DFT results

When a single gas-phase pair of neutral F and Cr atoms (lowest-energy state found, separate α and β spatial orbitals) is calculated with scalar-relativistic LDA (remark: unlike r2SCAN's), the net number of unpaired spins (1.1 Å apart) is 1. When the gas-phase reaction Ru(EtCp)Me(CO)2 + SiH4 → Ru(EtCp)H(CO)2 + SiH3Me is calculated with PBE0-D3(BJ), the magnitude of the transition state's imaginary frequency is 177 cm-1, the Si-H distance in the transition state (breaking bond) is 2.190 Å, the Ru-C distance in the transition state (breaking bond) is 2.414 Å, the Ru-H distance in the transition state (forming bond) is 1.643 Å and the C-Si distance in the transition state (forming bond) is 1.982 Å.